Crystal & Space group & System & Functional & Result \\
\hline
rhombohedral KRuF$_6$ & R$\bar{3}$m, no. 166 & Mössbauer signal from 99Ru nuclei & DFT-r2SCAN & isomer shift (IS) at the Ru site relative to Ru metal 0.09 mm/s; signed quadrupole coupling constant (QCC) of Ru -0.05 mm/s; electric field gradient V$_{zz}$ at Ru -0.66 ×10²¹ V/m²; η$_Q$(Ru) 0.01 \\
ScRuIn2 & Cmcm & 99Ru Mössbauer spectrum & DFT-r2SCAN & isomer shift (IS) at the Ru site relative to Ru metal -0.47 mm/s; signed quadrupole coupling constant (QCC) of Ru -0.62 mm/s; electric field gradient V$_{zz}$ at Ru -8.00 ×10²¹ V/m²; η$_Q$(Ru) 0.19 \\
WCoNiRu & Pmmm & 99Ru Mössbauer spectrum & DFT-r2SCAN & isomer shift (IS) at the Ru site relative to Ru metal 0.06 mm/s; signed quadrupole coupling constant (QCC) of Ru -0.16 mm/s; electric field gradient V$_{zz}$ at Ru -2.11 ×10²¹ V/m²; η$_Q$(Ru) 0.59 \\
trigonal Ba$_3$BiRu$_2$O$_9$ & P$\bar{3}$m1, no. 164 & Mössbauer signal from 99Ru nuclei & DFT-r2SCAN & isomer shift (IS) at the Ru site relative to Ru metal -0.20 mm/s; signed quadrupole coupling constant (QCC) of Ru -0.04 mm/s \\